Computed values

r²SCAN run on YCo2RhSi2 (Imma) finished: absorption cross section per particle volume (C_abs/V) for a small sphere immersed in water, 400 to 700 nm = 16 μm²/μm³, absorption cross section per particle volume (C_abs/V) for a small sphere immersed in water, 700 to 1350 nm = 4.6 μm²/μm³
r²SCAN shifted to the HSE06 gap run on TlCr3V2S8 (Cm) finished: calculated absorption onset relative to the band gap = 0.13 eV, absorption threshold for vertical transitions at α = 10 μm⁻¹ = 2.09 eV, direct contribution to the absorption coefficient at 589 nm = 11 per μm, photovoltaic efficiency limit of a 0.5 μm film from direct optical transitions = 24.6 %
r²SCAN run on Rb3LuV2O8 (P-3m1) finished: conduction-band effective mass = 1.70 mₑ
r²SCAN run on YFe2Al (Pmma) finished: unscreened free-carrier plasma energy ħω_p = 3.38 eV, minimum unscreened ħω_p over polarizations = 2.89 eV, lowest plasmon energy = 14.66 eV, total solar absorptance of an opaque surface = 42 %, daylight transmittance of a 10 nm film = 24 %, bandwidth of hyperbolic dispersion = 0.00 eV
r²SCAN+rVV10 run on C11H12F2O4 (C2) finished: bulk/shear modulus ratio = 1.97, longitudinal speed of sound = 3.85 km/s, S-wave velocity VS = 2.12 km/s, mean sound speed = 2.36 km/s, Debye temperature = 342 K, minimum lattice thermal conductivity = 1.1 W/(m K)
r²SCAN shifted to the HSE06 gap run on MgZnPbAs2 (P3m1) finished: ordinary refractive index at 589 nm = 5.37, refractive index along the c axis at 589 nm = 5.41
r²SCAN+rVV10 run on Re2SCl12 (P21/m) finished: maximum integrated spin magnetization within an atomic sphere = 1.36 Bohr magnetons
r²SCAN run on Y2Ag6Al (P-3m1) finished: dNN(Ag–Al) = 2.65 Å, dNN(Y–Ag) = 3.14 Å